{"compound": "scandium aluminum indium nitride Sc₂AlIn₃N₆", "space_group": "C2/m", "system": "(010)-oriented surface, film thickness 4.8 Å", "method": "DFT-LDA", "work function [eV]": 3.87}
{"compound": "indium gallium nitride InGaN₂", "space_group": "Cm", "system": "P(N) defect (site 6 of 6), site fraction 1/18", "method": "PET-OMat-S (machine-learned potential)", "ΔE_sub [eV]": 1.25}
{"compound": "Zn₄TeSe₃", "space_group": "P-43m", "method": "PET-MAD-S 1.6 (machine-learned potential)", "cell volume per atom [Å3/atom]": 24.1}
{"compound": "Cu-Ni-Sn compound Cu₂NiSn", "space_group": "P2₁/m", "system": "(010)-oriented surface, film thickness 4.3 Å", "method": "AM05", "surface energy per unit area [J/m^2]": 1.43}
{"compound": "zirconium niobium carbide ZrNb₃C₄", "space_group": "R-3m", "method": "optB88-vdW", "DOS near EF (about ±0.4 eV) [states/eV per atom]": 0.338}
{"compound": "ZrGeO4", "space_group": "Cmmm", "system": "(100) surface, 13.1 Å film", "method": "rigid-ion Morse (force field)", "surface energy per unit area [J/m^2]": 2.29}
{"compound": "W₂MoGeSi₅", "space_group": "Cm", "system": "neutral Ge(Si) defect (next to 3 Mo, 5 Si and 2 W), relative to the pure elements, supercell of 27 atoms", "method": "SevenNet-0 (machine-learned potential)", "E_f [eV]": 0.61}
{"compound": "HgZnTeSe", "space_group": "P3m1", "method": "PET-OMAD-S+D3(BJ) (machine-learned potential)", "incompressibility [GPa]": 51}
{"compound": "monoclinic ZrO₂", "system": "(010)-oriented surface, film thickness 7.9 Å", "experiment": "ZrO2 (phase not stated): electron affinity = 2.5 eV", "method": "HSE06@PBE", "E_vac − E_CBM [eV]": 1.35}
{"compound": "CaMgRh4O8", "space_group": "F-43m", "method": "HSE06 hybrid DFT", "remark": "doubtful: it includes the strain energy of another functional's geometry", "alloy formation enthalpy from the Fd-3m parent compounds MgRh₂O₄ and CaRh₂O₄ [meV atom⁻¹]": 16.40}
{"compound": "hafnium titanium nitride HfTi₃N₄", "space_group": "C2/m", "system": "(010)-oriented surface, film thickness 4.6 Å", "method": "DFT-LDA", "work function [eV]": 3.66}
{"compound": "MoSSe", "space_group": "P-3m1", "system": "2D form, 1-layer", "method": "DFT-LDA", "remark": "doubtful", "E_vac − E_CBM [eV]": 4.57}